Computed values

At the PET-MAD-S 1.6 (machine-learned potential) level, substitutional Sn on the Ti site in gamma-TiAl (space group P4/mmm, tetragonal) (on 1 of 16 sublattice sites) shows a substitution energy of 1.00 eV.